4H-CSi, Hg incorporated on the Si sublattice (HgSi), 4H polytype, charge 0, spin 1, on the hexagonal site of Si, about Cs symmetry, nucleus: C with 3 Si at 1.84 to 1.86 Å and 1 Hg at 2.19 Å, 3.54 Å from the atom with the most spin, mean of 2 alike by HSE06 hybrid DFT -> smallest-magnitude principal value of the ¹³C hyperfine tensor 0.33 MHz, intermediate-magnitude principal value of the ¹³C hyperfine tensor -2.79 MHz, largest-magnitude principal value of the ¹³C hyperfine tensor 50.0 MHz, core-polarization correction to the ¹³C Fermi-contact hyperfine coupling -21.6 MHz
cubic diamond (C), substitutional Zn atom (ZnC), charge 0, spin 1, about C2v symmetry, nucleus: C with 4 C at 1.54 to 1.55 Å, 2.53 Å from the atom with the most spin, mean of 2 alike by HSE06 hybrid DFT -> smallest-magnitude principal value of the ¹³C hyperfine tensor 2.24 MHz, intermediate-magnitude principal value of the ¹³C hyperfine tensor 3.56 MHz, largest-magnitude principal value of the ¹³C hyperfine tensor 4.13 MHz, core-polarization correction to the ¹³C Fermi-contact hyperfine coupling -0.84 MHz